Simulation summary

PBEsol gives Zn-site Au in Sr2NiZn2P3 [P6_3/mmc] (1 of 12 replaced) a substitution energy of 0.89 eV.

PET-OMat-S (machine-learned potential) predicts that Cd-site Ga (site 1 of 2) in Mg2CdZnO4 [Pm] (1 of 4 replaced) has a substitution energy of -1.32 eV.